Calculated properties

Compound; Space group; Case; Method; Remark; Formation energy [eV per atom]
CuAu-I-type GaSb₀.₅As₀.₅; -; -; SevenNet-l3i5 (machine-learned potential); -; -0.22
Co4Ge7Si; C2; -; RPBE; doubtful: it includes the strain energy of another functional's geometry; -0.13
TaSnSe4; -; sheet; r2SCAN; -; -0.62
trigonal Au₄Ag₅Sn₃; P3m1, no. 156; -; LDA; doubtful: it includes the strain energy of another functional's geometry; -0.06
Ta2NbN3; P-62m; -; PET-OMat-S (machine-learned potential); -; -1.17
tetragonal ordered Al₀.₅Ga₀.₅Bi; P4/mmm, no. 123; -; PBEsol; -; 0.17
cubic Ca₃Co₈Sb₄; Fm-3m, no. 225; -; PBE; -; -0.15
orthorhombic K₂GeAs₂; Ibam, no. 72; -; PBE; -; -0.41
monoclinic YInAs₄Al₂N₈; Cm, no. 8; -; PET-MAD-S 1.6 (machine-learned potential); -; -0.23
rhombohedral K₄ZnP₂; R-3m, no. 166; -; PBE; -; -0.41
Pb2CuHgO4; P4/mmm; -; r2SCAN; doubtful: it includes the strain energy of another functional's geometry; -0.82
HfTaCSi; R3m; -; PET-MAD-S 1.6 (machine-learned potential); -; -0.68